DFT results

rev-vdW-DF2 run on single N adatom on clean RuO2(110) (remark: the adatom is metastable, as it's lower once it enters or rearranges the surface) finished: shortest distance to an Ru atom at the most stable adsorption site = 1.62 angstrom, vertical distance above the outermost atom of the clean surface, at the minimum-energy site = 0.81 angstrom, Bader charge at the preferred adsorption site = -0.37 e, size of the adatom's Hirshfeld spin moment at its lowest-energy binding site = 0.01 μB
r²SCAN+rVV10 run on single Cr atom adsorbed on Ru(0001) (remark: functionals disagree on its spin) finished: shortest distance to an Ru atom at the most stable adsorption site = 2.51 angstrom, vertical distance above the outermost atom of the clean surface, at the minimum-energy site = 1.93 angstrom, Bader charge at the preferred adsorption site = 0.61 e, size of the adatom's Hirshfeld spin moment at its lowest-energy binding site = 3.90 μB, energy in the hcp hollow less that in the fcc hollow = -0.150 eV